Simulation summary

crystal & space group & functional & remark & formation energy [eV per atom] & observed \\
\hline
Bi2InGaC2O2 & P3m1 & SevenNet-0+D3(BJ) (machine-learned potential) & - & 0.1 & - \\
Hf5ZrO3 & R3 & DFT (r2SCAN) & - & -1.9 & - \\
LaCu2BiO2Te2 & Cmm2 & DFT (PBEsol) & - & -1.2 & - \\
Ba2HgMoO6 & Fm-3m & r²SCAN+rVV10 & - & -2.3 & - \\
TiPt2Al & P4/mmm & rMS-RPBEl & - & -1.0 & - \\
Sn4H6Cl10Si4 & P-1 & r²SCAN+D3(BJ) & - & -0.6 & - \\
C14N2H6SeS & P1 & DFT-LDA & doubtful: it includes the strain energy of another functional's geometry & 0.1 & - \\
TaNbC2 & Cm & DFT (r2SCAN) & - & -0.7 & - \\
LiO2I & Cmcm & DFT-LDA & doubtful: it includes the strain energy of another functional's geometry & -1.1 & - \\
C13H6F4O4Te & P212121 & HSE06+D3(BJ) & - & -0.4 & - \\
W5Ag3 & Cmm2 & RPA@r²SCAN & - & 0.4 & - \\
copper monoxide (CuO) & P63mc & DFT-LDA & doubtful: it includes the strain energy of another functional's geometry & -0.6 & CuO (C2/c): formation enthalpy -157 kJ/mol (298 K) \\